DFT-r2SCAN gives silver chromium disulfide (AgCrS2) (R3m) a percent expansion of the a axis for 1% volume expansion of 0.40 and an axial strain εc (%) at a volume strain of 1% of 0.20. DFT-r2SCAN gives Ba122 (BaFe2As2) (I4/mmm) (remark: In frozen waves, with the same functional and other k-points, the mode nearest to the one at 110 cm⁻¹ lies at 94, so that frequency is doubtful) a percent expansion of the a axis for 1% volume expansion of 0.30 and an axial strain εc (%) at a volume strain of 1% of 0.39. DFT-r2SCAN gives Ca2Ga2O5 (Ima2) a percent expansion of the a axis for 1% volume expansion of 0.34, a percent change in lattice parameter b per 1% change in volume of 0.29 and an axial strain εc (%) at a volume strain of 1% of 0.36. DFT-r2SCAN predicts that Sm2BiO2 (I4/mmm) has a percent expansion of the a axis for 1% volume expansion of 0.27 and an axial strain εc (%) at a volume strain of 1% of 0.45.